We ran GGA-PBEsol on TiMo$_2$ (P4/nmm) and found that its resistivity times mean free path, ρλ (in the basal plane) is 6.405 10⁻¹⁶ Ω m², its resistivity times mean free path, ρλ (along c) is 13.45 10⁻¹⁶ Ω m², its Poisson's ratio (Hill average) is 0.310, its longitudinal speed of sound in a polycrystal is 6.118 km/s, its transverse speed of sound in a polycrystal is 3.208 km/s and its elastic Debye temperature is 427.9 K.
When In2SnTe4S (P1) is calculated with GGA-PBEsol, the hole mass (harmonic mean over directions) is 0.237 m_e, the shear modulus (Hill average) is 8.57 GPa, the Young's modulus (Hill average) is 21.83 GPa, the highest zone-centre vibration of the computed cell is 274.4 cm⁻¹, the Poisson's ratio (Hill average) is 0.274 and the longitudinal speed of sound in a polycrystal is 2.306 km/s.
When SrAlInSnO6 (R3) is calculated with MACE-MPA-0+D3(BJ) (machine-learned potential), the bulk modulus is 102 GPa.
We ran r²SCAN on Cd2Mg3S2Te3 (R3m) (+2% biaxial strain in the (0001) plane, other dimensions held) (remark: without LO-TO splitting) and found that its highest zone-center phonon frequency is 301 cm⁻¹.
When BaMgAg (P4/nmm) is calculated with GGA-PBEsol, the lowest optical phonon at the zone centre (negative if imaginary) is 53.36 cm⁻¹.
When Ca$_3$Pd$_2$ (Immm) (in the unit cell of Ca$_3$Ag$_2$) is calculated with r²SCAN, the density of states within about 0.2 eV of the Fermi level is 0.523 states/eV per atom, the Drude plasma energy (mean over directions) is 4.072 eV and the resistivity times mean free path, ρλ (mean over directions) is 18.48 10⁻¹⁶ Ω m².
We ran GGA-PBEsol on scandium disilicide (P6/mmm) (in the unit cell of YSi$_2$) and found that its density of states within about 0.2 eV of the Fermi level is 0.665 states/eV per atom and its mean Fermi velocity is 5.771 10⁵ m/s.
We ran MACE-MPA-0 (machine-learned potential) on AuPdIn (C2/m) and found that its shear modulus (Hill average) is 23.73 GPa, its Young's modulus (Hill average) is 66.28 GPa, its Poisson's ratio (Hill average) is 0.397, its longitudinal speed of sound in a polycrystal is 3.291 km/s, its transverse speed of sound in a polycrystal is 1.362 km/s and its elastic Debye temperature is 174.8 K.